Simulation summary

compound, symmetry, theory, result, lab value
monoclinic Na2LiLuI6, C2, DFT-r2SCAN, density 4.27 g/cm³; E_hull (compound itself excluded from the hull) 13 meV atom⁻¹; atomisation energy per atom 3.04 eV per atom, -
NaCuMn2O6, R3, r2SCAN+U, density 4.02 g/cm³, -
Ti5O7, C2/m, DFT-r2SCAN, density 4.79 g/cm³; E_hull (compound itself excluded from the hull) 27 meV atom⁻¹; atomisation energy per atom 6.69 eV per atom; D(EF) 0.43 per eV per atom, -
tetragonal LiZnPS4, P-42c, r2SCAN+rVV10, density 2.66 g/cm³; atomisation energy per atom 3.51 eV per atom, -
tetragonal Th3Mn2Co2Si4, I4mm, DFT-r2SCAN, density 8.45 g/cm³; E_hull (compound itself excluded from the hull) 14 meV atom⁻¹; atomisation energy per atom 5.41 eV per atom; D(EF) 0.67 per eV per atom, -
orthorhombic Cs3Ni2F10, Pmmm, r2SCAN+U, density 3.47 g/cm³; E_hull (compound itself excluded from the hull) 120 meV atom⁻¹; D(EF) 0.05 per eV per atom, -
CsGaO2, I-42d, r2SCAN+U, density 5.48 g/cm³, -
trigonal Y3Ni3Bi2Sb, P3m1, DFT-r2SCAN, density 8.26 g/cm³; E_hull (compound itself excluded from the hull) 1 meV atom⁻¹; atomisation energy per atom 4.55 eV per atom, -
cubic perovskite PbZrO3, -, DFT-r2SCAN, density 7.99 g/cm³; E_hull (compound itself excluded from the hull) 92 meV atom⁻¹; atomisation energy per atom 6.06 eV per atom, "density 7.9826 g/cm³ (cubic perovskite, 520 K, X-ray density from lattice constant)"
cubic Fe11Co3Zn2, Pm-3m, DFT-r2SCAN, density 8.13 g/cm³; atomisation energy per atom 4.35 eV per atom; D(EF) 0.184 per eV per atom, -
cubic Ca2CdPb, Fm-3m, DFT-PBE, density 5.62 g/cm³; E_hull (compound itself excluded from the hull) -40 meV atom⁻¹; atomisation energy per atom 2.39 eV per atom; D(EF) 0.20 per eV per atom, -
tetragonal KRuO4, I4_1/a, DFT-r2SCAN, density 3.37 g/cm³; E_hull (compound itself excluded from the hull) -19 meV atom⁻¹; atomisation energy per atom 4.31 eV per atom, density 3.32 g/cm³
Na2TiIrO6, P21/c, DFT-r2SCAN, density 5.85 g/cm³; atomisation energy per atom 5.02 eV per atom; D(EF) 0.123 per eV per atom, -
orthorhombic Li2CoOSe, Pmma, DFT-r2SCAN, density 4.55 g/cm³; E_hull (compound itself excluded from the hull) 65 meV atom⁻¹; atomisation energy per atom 3.96 eV per atom, -
orthorhombic RhVO4, P2_12_12, DFT-r2SCAN, density 6.06 g/cm³; atomisation energy per atom 5.38 eV per atom, -
orthorhombic CsOH, Pnma, r2SCAN+rVV10, density 4.66 g/cm³; E_hull (compound itself excluded from the hull) -152 meV atom⁻¹; atomisation energy per atom 3.45 eV per atom, -
cubic La3SnN, Pm-3m, DFT-PBE, density 6.82 g/cm³; E_hull (compound itself excluded from the hull) -100 meV atom⁻¹; atomisation energy per atom 5.22 eV per atom; D(EF) 0.67 per eV per atom, -
rhombohedral EuYbPCl, R3m, DFT-r2SCAN, density 6.45 g/cm³; E_hull (compound itself excluded from the hull) 13 meV atom⁻¹; atomisation energy per atom 4.14 eV per atom; D(EF) 0.58 per eV per atom, -
monoclinic MnPO4, P2_1/c, r2SCAN+U+rVV10, density 3.07 g/cm³; E_hull (compound itself excluded from the hull) 84 meV atom⁻¹, "MnPO4 (purpurite, Pnma): density 3.4 g/cm³"
cubic Zr6PtCd, Pm-3, DFT-r2SCAN, density 8.42 g/cm³; E_hull (compound itself excluded from the hull) 28 meV atom⁻¹; atomisation energy per atom 5.44 eV per atom; D(EF) 1.18 per eV per atom, -
monoclinic Sc2GeF8, Cc, r2SCAN+rVV10, density 3.02 g/cm³; E_hull (compound itself excluded from the hull) 33 meV atom⁻¹; atomisation energy per atom 5.47 eV per atom, -
Zr4MoCoSi2, I4/mcm, DFT-r2SCAN, density 6.79 g/cm³; E_hull (compound itself excluded from the hull) 117 meV atom⁻¹; atomisation energy per atom 5.87 eV per atom; D(EF) 0.81 per eV per atom, -
tetragonal Cs2MoO2F4, I4/mmm, r2SCAN+rVV10, density 4.29 g/cm³; atomisation energy per atom 4.56 eV per atom, -
monoclinic Zn2CoMnO4, Pc, r2SCAN+U+rVV10, density 5.30 g/cm³; E_hull (compound itself excluded from the hull) 26 meV atom⁻¹, -
monoclinic TaN2, C2/m, DFT-r2SCAN, density 11.47 g/cm³; atomisation energy per atom 6.81 eV per atom; D(EF) 0.009 per eV per atom, -
rhombohedral LiMnF3, R3m, r2SCAN+U, density 3.44 g/cm³; E_hull (compound itself excluded from the hull) 79 meV atom⁻¹, -
Pa2N2Po, I4/mmm, DFT-r2SCAN, density 11.37 g/cm³; E_hull (compound itself excluded from the hull) -5 meV atom⁻¹; atomisation energy per atom 6.60 eV per atom; D(EF) 0.83 per eV per atom, -
orthorhombic Sc8ZrTe, Cmc2_1, DFT-PBEsol, density 4.15 g/cm³; D(EF) 1.34 per eV per atom, -
CaEu2O3, C2/c, DFT-r2SCAN, density 7.05 g/cm³; E_hull (compound itself excluded from the hull) 35 meV atom⁻¹; atomisation energy per atom 5.55 eV per atom; D(EF) 0.35 per eV per atom, -
MnF2·2H2O, Imm2, r2SCAN+rVV10, density 2.87 g/cm³; E_hull (compound itself excluded from the hull) 19 meV atom⁻¹; atomisation energy per atom 3.92 eV per atom, -
orthorhombic La(CN2)Cl, Pnma, DFT-r2SCAN, density 4.43 g/cm³; E_hull (compound itself excluded from the hull) -47 meV atom⁻¹; atomisation energy per atom 5.95 eV per atom, -
tetragonal Cr2TaO6, P4_2/mnm, DFT-PBE, density 6.66 g/cm³; E_hull (compound itself excluded from the hull) 7 meV atom⁻¹; atomisation energy per atom 6.18 eV per atom; D(EF) 0.26 per eV per atom, -